Ca4IrPt (C2/c)
functional: DFT-LDA
density of electronic states g(E) within roughly 0.4 eV on either side of the Fermi level: 0.425 states/eV per atom

NiPt4U (F-43m)
functional: DFT (PBEsol)
remark: doubtful
density of electronic states g(E) within roughly 0.4 eV on either side of the Fermi level: 1.484 states/eV per atom

Ge2Rh3Zr (P63/mmc)
functional: vdW-DF3-opt1
density of electronic states g(E) within roughly 0.4 eV on either side of the Fermi level: 0.373 states/eV per atom

A15 Mo3Pt (Pm-3n), As substituting for Pt, 6.25% As
functional: hybrid DFT (HSE06)
density of electronic states g(E) within roughly 0.4 eV on either side of the Fermi level: 0.748 states/eV per atom

Rh4Si2Y (P42/mnm)
functional: DFT (r2SCAN)
density of electronic states g(E) within roughly 0.4 eV on either side of the Fermi level: 0.597 states/eV per atom

Au2InZn2 (P4/mbm), neutral Au_In center, periodic cell with 30 atoms
functional: DFT (PBEsol)
density of electronic states g(E) within roughly 0.4 eV on either side of the Fermi level: 0.286 states/eV per atom

In3Sc2 (P4/m), neutral V_In center (next to 4 In and 8 Sc), periodic cell with 30 atoms
functional: hybrid DFT (HSE06)
density of electronic states g(E) within roughly 0.4 eV on either side of the Fermi level: 0.565 states/eV per atom

luzonite AsCu3S4, Ir_As center, 1 out of 4
functional: DFT-LDA
density of electronic states g(E) within roughly 0.4 eV on either side of the Fermi level: 0.259 states/eV per atom